Simulation summary

r2SCAN meta-GGA gives Ge at the Σ13 (431)[-111] symmetric tilt grain boundary in bcc Mo (most stable interstitial site, one solute atom per 1.01 nm²) (remark: this method missed its lab check) a solute binding energy relative to a substitutional site in bulk Mo, negative if bound of 0.63 eV.